Calculated properties

crystal	space group	theory	N(EF) [per eV per atom]
CrW₂Ta₃	#65	r²SCAN	0.74
La2Fe2I	P63/mmc	r²SCAN+rVV10	0.36
Cr₂ScYSi₂C	#8	r²SCAN	0.37
La3Co2Ga3	C2/m	r²SCAN	0.50
Al₈Cu₃Ca₃	#12	r²SCAN	0.32
Sc4Pd7Ge6	Im-3m	r²SCAN	0.54
Sc₄SiSe₃	#13	r²SCAN	0.39
Sr2PdZn4Si3	P-4m2	r²SCAN	0.34
ZnAg₂	#189	r²SCAN	0.26
GaZn₂Fe₆	#12	r²SCAN	0.50
In₂Zn₃Ba₂	#12	r²SCAN	0.74
Ti12GaSn3	Pmmm	r²SCAN	0.83
BeSrAs₂	#42	r²SCAN	0.008
In₅Ni₂Nb₄	#10	r²SCAN	0.47
Mn₃Y₂Si₅	#128	r²SCAN	0.41
Al₈Pd₃Ca₃	#12	r²SCAN	0.25
Mn₂WV₆	#12	r²SCAN	0.74
Pd₆NiMo₂	#69	r²SCAN	0.83
In₃Ni₄La₂	#64	r²SCAN	0.63
Np₂ClF₆	#71	r²SCAN+U	0.57
Cu₃Ti₂Zr₃	#71	r²SCAN	0.87
Hf2TiPd4As4	Pm	r²SCAN	0.12
Bi₂AgBa₂	#12	r²SCAN+rVV10	0.049
MgCuSn2As4	I-4	r²SCAN+rVV10	0.43
BaPd2PtAs2	I4/mmm	r²SCAN	0.41
PdIr₃Ge₄	#6	r²SCAN	0.28
AgSe₅	#9	r²SCAN+rVV10	0.37
K2CaRhO4	P2/m	r²SCAN	0.34
SnGaPtCa	#36	r²SCAN	0.27
Mg5In2Ga2	Cmce	r²SCAN	0.42
Zn₆Au₄La	#187	r²SCAN	0.41
RuLaGeSi₂	#107	r²SCAN	0.38